We ran DFT-r2SCAN on ullmannite-type IrBiTe and found that its length of lattice vector a is 6.567 angstrom.
When Cd_Zn (site 2 of 2) in orthorhombic HgZn₃Se₄ in Pmn2₁, #31 (4.17% Cd substitution) is calculated with DFT-HSE06, the length of lattice vector a is 8.233 angstrom, the lattice constant b is 7.124 angstrom, the unit-cell edge length c is 6.755 angstrom, the ⟨d⟩ from the doped site to its 4 NNs is 2.633 angstrom and the ΔV/V (per-atom volumes) is 0.698 %.
We ran DFT-r2SCAN on tetragonal MgSc₆In in P4/mmm, #123 and found that its length of lattice vector a is 4.550 angstrom and its unit-cell edge length c is 9.146 angstrom.
We ran DFT-r2SCAN on tetragonal TiCu₈ in I4/mmm, #139 and found that its length of lattice vector a is 7.758 angstrom, its unit-cell edge length c is 3.601 angstrom, its crystallographic density Dx is 8.524 g/cm³, its ⟨dNN⟩ is 2.540 angstrom and its mean bond length at the Cu site for 12-fold coordination is 2.570 angstrom.
We ran DFT-r2SCAN on monoclinic Mg₂Cd₂HgTe₅ in Cm, #8 and found that its length of lattice vector a is 7.974 angstrom, its lattice constant b is 23.09 angstrom and its unit-cell edge length c is 4.624 angstrom.
We ran DFT-HSE06 on Pt_Ag (4-fold site) in monoclinic Ag₂SiS₃ in P2₁/c, #14 (6.25% Pt substitution) and found that its length of lattice vector a is 6.657 angstrom, its lattice constant b is 6.779 angstrom, its unit-cell edge length c is 13.26 angstrom, its ⟨d⟩ from the doped site to its 4 NNs is 2.491 angstrom and its ΔV/V (per-atom volumes) is -0.360 %.
We ran DFT-PBEsol on tetragonal TaFe₂Pt in I4̄m2, #119 and found that its length of lattice vector a is 3.720 angstrom, its unit-cell edge length c is 7.794 angstrom, its crystallographic density Dx is 15.01 g/cm³, its ⟨dNN⟩ is 2.631 angstrom and its shortest interatomic distance is 2.631 angstrom.
When tetragonal Hf₄CoAg in P4/mmm, #123 is calculated with DFT-r2SCAN, the length of lattice vector a is 3.182 angstrom and the unit-cell edge length c is 11.34 angstrom.
We ran DFT-r2SCAN on rhombohedral KRhF₆ in R3̄m, #166 and found that its length of lattice vector a is 7.491 angstrom, its unit-cell edge length c is 7.190 angstrom, its crystallographic density Dx is 3.649 g/cm³, its ⟨dNN⟩ is 1.989 angstrom and its shortest interatomic distance is 1.872 angstrom.
When Cl_Se in tetragonal Cu₂InBSe₄ in I4̄, #82 (site fraction 1/20) is calculated with DFT-r2SCAN, the length of lattice vector a is 5.518 angstrom, the unit-cell edge length c is 10.95 angstrom, the d_avg (doped site to nearest atom) is 1.860 angstrom and the ΔV/V (per-atom volumes) is 1.204 %.
When Ag_Ga in D019 Fe₃Ga (site fraction 1/6) is calculated with DFT-PBEsol, the length of lattice vector a is 5.126 angstrom, the unit-cell edge length c is 4.130 angstrom, the ⟨d⟩ from the doped site to its 12 NNs is 2.605 angstrom and the ΔV/V (per-atom volumes) is 1.799 %.
When Pt_Au (10-fold site) in rhombohedral Au₂CuSn in R3m, #160 (site fraction 1/16) is calculated with DFT-r2SCAN, the length of lattice vector a is 4.353 angstrom, the unit-cell edge length c is 13.77 angstrom, the ⟨d⟩ from the doped site to its 10 NNs is 2.796 angstrom and the ΔV/V (per-atom volumes) is -0.553 %.
When Sb_Cd (site 2 of 2) in monoclinic MgCd₂Hg₂Te₅ in Cm, #8 (site fraction 1/6) is calculated with DFT-r2SCAN, the length of lattice vector a is 8.085 angstrom, the lattice constant b is 4.650 angstrom, the unit-cell edge length c is 19.27 angstrom, the ⟨d⟩ from the doped site to its 4 NNs is 3.068 angstrom and the ΔV/V (per-atom volumes) is 1.879 %.
We ran r2SCAN+rVV10 on CrGaSe3 in Cc and found that its length of lattice vector a is 3.771 angstrom, its lattice constant b is 19.27 angstrom and its unit-cell edge length c is 6.154 angstrom.
We ran DFT-r2SCAN on Mg_Nb (12-fold site) in tetragonal Nb₃B₂ in P4/mbm, #127 (site fraction 1/18) and found that its length of lattice vector a is 6.196 angstrom, its unit-cell edge length c is 3.300 angstrom, its ⟨d⟩ from the doped site to its 12 NNs is 2.741 angstrom and its ΔV/V (per-atom volumes) is -0.134 %.
When Ga_In (site 2 of 2) in trigonal KInBr₃ in P3̄, #147 (site fraction 1/8) is calculated with DFT-r2SCAN, the length of lattice vector a is 8.599 angstrom, the unit-cell edge length c is 10.77 angstrom, the ⟨d⟩ from the doped site to its 4 NNs is 2.470 angstrom and the ΔV/V (per-atom volumes) is -0.827 %.